crystal & symmetry & system & method & remark & substitution energy [eV] \\
\hline
Ga$_6$In$_2$Se$_7$S & - & Br$_{\mathrm{Se}}$ (site 1 of 7) in a sheet, 1 in 14 & PBEsol & - & 0.98 \\
wolframite-type NbScO$_4$ & - & K$_{\mathrm{Sc}}$, 1 in 8 & MACE-MPA-0 (machine-learned potential) & - & 8.00 \\
hexagonal BiCuSr & P$\bar{6}$m2 & Sb$_{\mathrm{Bi}}$, 1 in 8 & PBEsol+SOC & - & -0.59 \\
monoclinic NiS$_6$F$_2$ & C2/m & Pd$_{\mathrm{Ni}}$, 1 in 4 & rVV10 & not the ground state; doubtful & 0.65 \\
tetragonal Ca$_3$AsClBr$_2$ & P4/mmm & Sb$_{\mathrm{As}}$, 1 in 4 & PET-OMat-S+D3(BJ) (machine-learned potential) & - & 0.81 \\
rhombohedral Ge$_4$Sb$_2$Te$_7$ & - & Bi$_{\mathrm{Te}}$ (site 4 of 4), 1 in 28 & PET-OMAD-S (machine-learned potential) & doubtful: it includes the strain energy of another functional's geometry & 0.86 \\
orthorhombic ZrGeSSe$_3$ & Cmc2$_1$ & Y$_{\mathrm{Zr}}$, 1 in 6 & TM & doubtful: it includes the strain energy of another functional's geometry & 0.10 \\
rhombohedral Ru$_3$LaBa$_4$O$_{12}$ & R$\bar{3}$m & Ir$_{\mathrm{Ru}}$ (site 1 of 2), 1 in 6 & r2SCAN+rVV10 & not the ground state; doubtful: it includes the strain energy of another functional's geometry & 0.79 \\
monoclinic ScSr$_2$SbO$_6$ & C2/m & Sn$_{\mathrm{Sb}}$, 1 in 4 & PBEsol & - & 1.73 \\
monoclinic InTl$_2$RbBr$_4$ & P2/m & Pb$_{\mathrm{Tl}}$ (site 1 of 2), 1 in 8 & SevenNet-0 (machine-learned potential) & - & 0.20 \\
orthorhombic WNbTa$_2$S$_8$ & Pmm2 & As$_{\mathrm{S}}$ (site 4 of 4), 1 in 32 & MS-PBEl & doubtful: it includes the strain energy of another functional's geometry & 2.12 \\
A15 Nb$_3$Te & - & Re$_{\mathrm{Nb}}$, 1 in 24 & PET-MAD-S 1.6 (machine-learned potential) & - & 1.48 \\